First-principles data

TaNa3Se3S (space group Cm, monoclinic) / DFT-PBEsol / bulk modulus: 21 GPa
CdYAsSe (space group R3m) / vdW-DF-cx / bulk modulus: 48 GPa
BaAuZn2 (space group R-3m) / hybrid DFT (HSE06) / bulk modulus: 45 GPa
ordered HgS0.5Se0.5 (space group Pmn21, orthorhombic) / Stillinger-Weber (force field) / bulk modulus: 59 GPa
ZnHg3Se2Te2 (space group R3m, rhombohedral) / DFT-PBEsol / bulk modulus: 48 GPa
Rh2Mn (space group C2/m, monoclinic) / SevenNet-0 (machine-learned potential) (remark: not the ground state) / bulk modulus: 174 GPa
Zn2CdMgTe2Se2 (space group C2, monoclinic) / PET-OMAD-S (machine-learned potential) / bulk modulus: 48 GPa
VTi5CN5 (space group P3m1, trigonal) / SevenNet-0 (machine-learned potential) / bulk modulus: 262 GPa
ZnMnSi (space group P4/nmm, tetragonal) / HISS (remark: not the ground state; doubtful) / bulk modulus: 73 GPa
HfSi3C4 (space group P-4m2) / GFN1-xTB (tight binding) (remark: doubtful: the cell is unstable against strain in DFT) / bulk modulus: 167 GPa
Zn3SSeTe (space group Imm2, orthorhombic) / Stillinger-Weber (force field) / bulk modulus: 86 GPa
Sn2CdZnBa2 (space group C2/m, monoclinic) / DFT-PBEsol / bulk modulus: 37 GPa
NbZn2Ga (space group P4/mmm) / DFT-PBEsol / bulk modulus: 143 GPa
Pt5Hf (space group Cmmm, orthorhombic) / DFT-PBEsol / bulk modulus: 261 GPa
GaTa2C (space group R-3m, rhombohedral) / DFT-PBEsol / bulk modulus: 193 GPa
ordered SrS0.25Se0.75 (space group P4/mmm, tetragonal) / DFT (LDA) / bulk modulus: 52 GPa